Computed values

At the r2SCAN+rVV10 level, 2H-MoTe2 (P63/mmc) with Ru on 4.17% of the Mo sites (5.4×10²⁰ cm⁻³) (bulk layered crystal, periodic array of neutral dopants, at the undoped r2SCAN+rVV10 lattice, site symmetry mm2) (remark: not checked against measurements; another form is close in energy, and other methods may prefer it) shows a strain along the c axis if the cell were allowed to relax of -0.118 %, a basal-plane strain upon cell relaxation of 0.100 %, a solute lattice expansion coefficient (linear strain per solute number density) of 0.51 Å^3 and a theoretical E$_{g}$(strained) − E$_{g}$(unstrained) for the dopant-induced lattice strain alone of -0.009 eV.